r2SCAN+rVV10 with HSE06 band edges gives trigonal SnSe2(0001) with a tetragonal ThOSe(001) overlayer a valence band offset E_v(ThOSe) − E_v(SnSe2) of 0.176 eV and a conduction band offset E_c(ThOSe) − E_c(SnSe2) of 0.218 eV.
r2SCAN+rVV10 with HSE06 band edges predicts that F-43m GaN(110) on C2/m BaBiO3(111) has a valence band offset E_v(GaN) − E_v(BaBiO3) of -0.0953 eV and a conduction band offset E_c(GaN) − E_c(BaBiO3) of 2.32 eV.
r2SCAN+rVV10 with HSE06 band edges predicts that hexagonal BN(0001) with a cubic BAs(111)A overlayer, lattice match 2 has a valence band offset E_v(BAs) − E_v(BN) of 2.43 eV and a conduction band offset E_c(BAs) − E_c(BN) of -1.33 eV.
DFT (r2SCAN) predicts that CN3Ti4 in R-3m, rhombohedral has a net magnetization of 0.0 μB/atom.
r2SCAN+rVV10 predicts that P63/mmc Ta4AlC3(0001) on F-43m GaP(110) (remark: this method failed a lab check: work of separation) has an ideal work of separation (W_sep) of 3.01 J/m2.
r2SCAN+rVV10 predicts that cubic Pt(111) on a cubic BaNbO3(111) substrate has an ideal work of separation (W_sep) of 4.37 J/m2, a shortest nearest-neighbour distance across the interface of 2.50 angstrom and a work function of Pt minus that of BaNbO3 of 1.75 eV.
r2SCAN+rVV10 predicts that MgS in F-43m has a formation energy from the elements of -1.6 eV atom⁻¹. When MgS (Fm-3m) is measured, the formation enthalpy is -346 kJ/mol (298.15 K).
derived from HSE06 and from an estimate of the branch point (r2SCAN) gives anti-Ruddlesden–Popper As2Ca4O in I4/mmm, tetragonal a shifted CNL position E_CNL − E_V of 0.971 eV.
r2SCAN+rVV10 predicts that I-42d AgInSe2(110) on F-43m CdS(110) has an ideal work of separation (W_sep) of 0.977 J/m2, a shortest nearest-neighbour distance across the interface of 2.45 angstrom and an interface dipole potential step ΔV of 0.173 eV.
r2SCAN+U gives the (201) surface of Ni2GaO2(BO3) in Pbam an ionisation energy of 5.7 eV.
r2SCAN+rVV10 with HSE06 band edges gives cubic Ca(110)/orthorhombic Ca3SiO(100) (remark: this method failed a lab check: a barrier's change between two metals on one substrate) an electron barrier height of 0.238 eV and a hole barrier height of 0.315 eV.
r2SCAN+rVV10 gives cubic LaH2(111) on a cubic SrF2(111) substrate (remark: this method failed a lab check: work of separation) an ideal work of separation (W_sep) of 1.09 J/m2.
r2SCAN+rVV10 predicts that P-3m1 Rb2PtC2(10-10) on Fm-3m LiBr(100), fit 2 has an ideal work of separation (W_sep) of 0.153 J/m2, a shortest nearest-neighbour distance across the interface of 3.53 angstrom and an interface dipole potential step ΔV of -0.183 eV.
r2SCAN+rVV10 with HSE06 band edges gives cubic NbIr3(100)/tetragonal Cu2ZnGeSe4(001) (remark: this method failed a lab check: a barrier's change between two metals on one substrate) an electron barrier height of 0.378 eV and a hole barrier height of 0.418 eV.
r2SCAN+rVV10 with HSE06 band edges gives cubic Ge(110) with a cubic KH(110) overlayer, lattice match 4 a valence band offset E_v(KH) − E_v(Ge) of -3.30 eV and a conduction band offset E_c(KH) − E_c(Ge) of 0.535 eV.
r2SCAN+rVV10 predicts that cubic LaMg(100) on a tetragonal AgAlSe2(101) substrate has a shortest nearest-neighbour distance across the interface of 2.62 angstrom and an interface dipole potential step ΔV of -1.81 eV.
r2SCAN+rVV10 gives Ir(001) bonded to La2SiO5(−101) an interface spacing of 1.63 angstrom.
r2SCAN+rVV10 gives monoclinic Y2SiO5(11-1) on a tetragonal SrS2(100) substrate an ideal work of separation (W_sep) of 1.12 J/m2, a shortest nearest-neighbour distance across the interface of 2.39 angstrom and an interface dipole potential step ΔV of -1.01 eV.
r2SCAN+rVV10 gives cubic Na(100) on a tetragonal Sr2Nb5O9(001) substrate an ideal work of separation (W_sep) of 1.28 J/m2, a shortest nearest-neighbour distance across the interface of 2.46 angstrom and a work function of Na minus that of Sr2Nb5O9 of -0.286 eV.
r2SCAN+rVV10 predicts that Im-3m Li(110) on P6/mmm AlB2(10-11), fit 3 has an ideal work of separation (W_sep) of 1.79 J/m2, a shortest nearest-neighbour distance across the interface of 2.22 angstrom and a work function of Li minus that of AlB2 of -1.12 eV.
r2SCAN+rVV10 gives hexagonal YCuO2(11-22) on a cubic BaSnO3(110) substrate, lattice match 3 an ideal work of separation (W_sep) of 1.74 J/m2, a shortest nearest-neighbour distance across the interface of 2.04 angstrom and an interface dipole potential step ΔV of 0.0309 eV.
HSE06 with spin–orbit coupling gives In0.1875Ga0.8125Sb/In0.25Al0.0625Ga0.6875Sb on InAs0.875Sb0.125(001) a conduction band offset E_c(In0.25Al0.0625Ga0.6875Sb) − E_c(In0.1875Ga0.8125Sb) of 0.0592 eV, a valence band offset E_v(In0.1875Ga0.8125Sb) − E_v(In0.25Al0.0625Ga0.6875Sb) of 0.00341 eV, a calculated energy gap of In0.1875Ga0.8125Sb of 0.404 eV and a calculated energy gap of In0.25Al0.0625Ga0.6875Sb of 0.467 eV.
DFT (r2SCAN) predicts that a GdSi contact on Ge(110) has an interface energy per unit area of -0.342 J/m2.
r2SCAN+rVV10 with HSE06 band edges predicts that tetragonal Ba2Nb5O9(001)/cubic InSb(100) (remark: this method failed a lab check: a barrier's change between two metals on one substrate) has an electron barrier height of -0.371 eV and a hole barrier height of 0.459 eV.
r2SCAN+rVV10 predicts that tetragonal TiAl3(101) on a tetragonal NiF2(101) substrate (remark: this method failed a lab check: work of separation) has an ideal work of separation (W_sep) of 1.71 J/m2.
r2SCAN+rVV10 with HSE06 band edges predicts that monoclinic ZnV2O6(001) with a monoclinic SrGeO3(11-1) overlayer has a valence band offset E_v(SrGeO3) − E_v(ZnV2O6) of -1.15 eV and a conduction band offset E_c(SrGeO3) − E_c(ZnV2O6) of 0.536 eV.
r2SCAN+rVV10 predicts that cubic Rh(100) on a tetragonal WO3(001) substrate (remark: this method failed a lab check: work of separation) has an ideal work of separation (W_sep) of 1.06 J/m2.
r2SCAN+rVV10 predicts that Pm-3m HfIr3(110) on R-3m NaScO2(10-14), fit 2 (remark: this method failed a lab check: work of separation) has an ideal work of separation (W_sep) of 1.22 J/m2.
r2SCAN+rVV10 with HSE06 band edges predicts that hexagonal Zn(0001)/cubic AlAs(110) (remark: this method failed a lab check: a barrier's change between two metals on one substrate) has an electron barrier height of 0.888 eV and a hole barrier height of 1.09 eV.
r2SCAN+rVV10 gives I41/a SrZnF4(001) on Pnma Bi2S3(100) an ideal work of separation (W_sep) of 0.363 J/m2, a shortest nearest-neighbour distance across the interface of 2.57 angstrom and an interface dipole potential step ΔV of 0.284 eV.
r2SCAN+rVV10 with HSE06 band edges predicts that cubic Si(111) with a hexagonal CdBr2(0001) overlayer has a valence band offset E_v(CdBr2) − E_v(Si) of -2.63 eV and a conduction band offset E_c(CdBr2) − E_c(Si) of 0.138 eV.
r2SCAN+rVV10 gives cubic MgPd(111) on a cubic HoS(100) substrate an ideal work of separation (W_sep) of 1.96 J/m2, a shortest nearest-neighbour distance across the interface of 2.46 angstrom and a work function of MgPd minus that of HoS of 1.98 eV.